DFT results

GeSi3O8 (space group P321), P321 order with 50% unlike pairs
functional: HSE06@PBE
calculated energy gap: 6.71 eV

HfTi₂IrSi₄ (space group Pm), +1.2% biaxial strain parallel to (001)
functional: DFT (PBE)
calculated energy gap: 0.00 eV